Simulation summary

Calculations on defect chalcopyrite cadmium indium selenide (I-4, tetragonal) with HSE06 with spin-orbit coupling where it matters, averaged at 300 K, over all directions yield a mean hole mass in HSE06 of 0.72 mₑ.

Calculations on ordered In<sub>0.75</sub>Al<sub>0.25</sub>Sb (P-43m, cubic) with HSE06 with spin-orbit coupling where it matters, averaged at 300 K, over all directions yield a mean hole mass in HSE06 of 0.36 mₑ.